1. La6PdGa2 in No. 189: r2SCAN states at the Fermi level per eV per atom of its element (La 5d) 0.70, states at the Fermi level per eV per atom of its element (La 4f) 0.081, states at the Fermi level per eV per atom of its element (Pd 4d) 0.13, states at the Fermi level per eV per atom of its element (Ga 4s) 0.010, states at the Fermi level per eV per atom of its element (Ga 4p) 0.22
2. Y3MgRuIr2Zn2 in No. 38: r2SCAN (remark: metallic, and in good metals electrons carry most of the heat) bulk over shear modulus 2.63, longitudinal sound speed 4.36 km/s, transverse sound speed 2.19 km/s, mean sound speed 2.45 km/s, Debye temperature 272 K, minimum lattice thermal conductivity 0.68 W/(m K)
3. Y3Al2Ge4 in No. 2: r2SCAN unscreened plasma energy of free electrons 3.27 eV, least unscreened plasma energy over polarisations 2.60 eV, lowest plasmon 15.12 eV, sunlight absorbed by an opaque piece 43 %, daylight through a 10 nm film 19 %, width of hyperbolic range 0.00 eV
4. ScPd2 in C2/m: r2SCAN mean Bader basin volume (Sc) 10.2 Å³, mean Bader basin volume (Pd) 19.5 Å³
5. Pd4GeSe8 in No. 166: r2SCAN absorption of a small sphere in water (400 to 700 nm) 18 μm²/μm³, absorption of a small sphere in water (700 to 1350 nm) 5.2 μm²/μm³
6. Ho11In6Ge4 in No. 139: r2SCAN nearest neighbours (Ho–Ge) 2.80 Å, nearest neighbours (In–In) 2.93 Å, nearest neighbours (Ho–In) 3.05 Å
7. RbNiPdF6 in No. 5: r²SCAN+U magnetisation 0.23 T
8. Sr2Pd3Al4Si in No. 115: r2SCAN electrons per atom (filled shells, Pd 4d) 9.4, band centre from the Fermi level (filled shells, Pd 4d) -3.63 eV, electrons per atom (filled shells, Al 3p) 2.2, band centre from the Fermi level (filled shells, Al 3p) -2.88 eV, electrons per atom (filled shells, Si 3p) 3.1, band centre from the Fermi level (filled shells, Si 3p) -3.43 eV
9. Cs3PmTm2Te6 in C2/m: r²SCAN+rVV10 volume 38.7 Å³ per atom
10. Zr3CoNiAuAl3 in No. 174: r2SCAN nearest neighbours (Ni–Al) 2.45 Å, nearest neighbours (Zr–Co) 2.64 Å, nearest neighbours (Au–Al) 2.70 Å
11. Sr8In2Sn in No. 71: r2SCAN site moments (In) -0.04 μB
12. Mg3TaPd12 in No. 123: r2SCAN field gradient Vzz (Ta) -1.90 ×10²¹ V/m², field gradient's asymmetry (Ta) 0.00, quadrupole coupling size (Ta) 146 MHz, highest NQR line (Ta) 31.2 MHz
13. V5Ru6Rh in Immm: r2SCAN mean interband ε2 from 800 to 2500 nm 57
14. V4WFe5 in P4/mmm: r2SCAN resistivity times mean free path along worst axis 16.9 ×10⁻¹⁶ Ω m², spin polarisation of current 22 %
15. Rh7Ir2 in No. 162: r2SCAN states at Fermi level with spin-orbit coupling 1.07 per eV per atom, cohesive energy with spin-orbit coupling 5.53 eV/atom
16. Cs3Mg2CoH9 in C2/m: r2SCAN nearest neighbours (Co–H) 1.60 Å, nearest neighbours (Mg–H) 1.94 Å, nearest neighbours (Cs–H) 2.91 Å